First-principles data

Ca4SbBr5 (space group C2/m) / HSE06 / calculated smallest direct gap 2.06 eV
ZrGeO4 (space group I41/a) / HSE06 / calculated smallest direct gap 5.90 eV
PbVO3 (space group P4mm) / HSE06 / calculated smallest direct gap 3.32 eV
Y3IrO6 (space group R-3) / HSE06 / calculated smallest direct gap 3.85 eV
CdIn2GeN4 (space group Pmn21) / HSE06 / calculated smallest direct gap 1.44 eV
AcSeBr (space group P21/c) / HSE06 / calculated smallest direct gap 3.89 eV
NaZn(SO4)F (space group C2/c) / HSE06 / calculated smallest direct gap 6.75 eV
PbSn3Se4 (space group Pm) / HSE06 / calculated smallest direct gap 1.33 eV
BaAgScTe3 (space group Cmcm) / HSE06 / calculated smallest direct gap 1.40 eV
Cd2FeSbO6 (space group P21/c) / HSE06 / calculated smallest direct gap 3.29 eV / calculated electronic band gap Eg with SOC included 3.29 eV
AgZn2GaSe4 (space group I-42m) / HSE06 / calculated smallest direct gap 1.84 eV / calculated electronic band gap Eg with SOC included 1.74 eV
In6WO12 (space group R-3) / HSE06 / calculated smallest direct gap 3.78 eV / ρ 7.58 g/cm3 / signed distance to the hull of all other phases (positive above) 30 meV atom⁻¹